Simulation summary

At the r²SCAN+D3(BJ) level, ReMoS4 (space group Amm2, No. 38) shows a ρ of 6.318 g/cm^3, a mean nearest-neighbor separation of 2.380 angstrom, a lattice parameter a of 3.149 angstrom, a unit-cell parameter b of 12.45 angstrom, a cell parameter along the c axis of 5.505 angstrom and an average of the 6 shortest interatomic distances from the Re site of 2.386 angstrom. At the DFT-r2SCAN level, Hf3ZnAl3Si2 (space group P-62m, No. 189) shows a ρ of 8.317 g/cm^3, a mean nearest-neighbor separation of 2.600 angstrom, a lattice parameter a of 6.755 angstrom, a cell parameter along the c axis of 3.728 angstrom and an average of the 11 shortest interatomic distances from the Hf site of 2.895 angstrom. At the DFT-r2SCAN level, Sc4Se3S (space group Pm-3m, No. 221) shows a ρ of 4.724 g/cm^3, a mean nearest-neighbor separation of 2.702 angstrom, a lattice parameter a of 5.403 angstrom and an average of the 6 shortest interatomic distances from the Sc site of 2.702 angstrom. At the HSE06+D3 level, nitrogen(IV) oxide (NO2) (space group Im-3, No. 204) shows a ρ of 1.907 g/cm^3, a mean nearest-neighbor separation of 1.188 angstrom, a d_min(O–first shell) of 1.188 angstrom and a first-shell O bond distance (max.) of 1.188 angstrom. In experiments on it, the density is 1.979 g/cm³ (solid, 78 K). At the DFT-HSE06 level, In2AlGaSe4 (space group Cm, No. 8) shows a ρ of 4.716 g/cm^3, a mean nearest-neighbor separation of 2.550 angstrom, a lattice parameter a of 6.367 angstrom, a unit-cell parameter b of 12.73 angstrom, a cell parameter along the c axis of 6.396 angstrom and a β angle of the conventional unit cell of 119.2 degrees. According to DFT-r2SCAN, RbMg4As3 (space group P4/mmm, No. 123) has a ρ of 3.240 g/cm^3, a mean nearest-neighbor separation of 2.782 angstrom, a lattice parameter a of 4.450 angstrom, a cell parameter along the c axis of 10.55 angstrom and a mean first-shell distance ⟨R⟩ for the As site of 2.695 angstrom. At the DFT-PBEsol level, iron dicarbide (FeC2) (space group Pmmn, No. 59) shows a ρ of 6.043 g/cm^3, a mean nearest-neighbor separation of 1.637 angstrom, a lattice parameter a of 2.503 angstrom, a unit-cell parameter b of 4.377 angstrom, a cell parameter along the c axis of 4.006 angstrom and an average of the 3 shortest interatomic distances from the C site of 1.468 angstrom. According to DFT-r2SCAN, Zr4CB3 (space group P2/m) has a ρ of 5.940 g/cm^3, a mean nearest-neighbor separation of 2.410 angstrom, a lattice parameter a of 5.286 angstrom, a unit-cell parameter b of 3.528 angstrom, a cell parameter along the c axis of 6.136 angstrom and a β angle of the conventional unit cell of 90.09 degrees.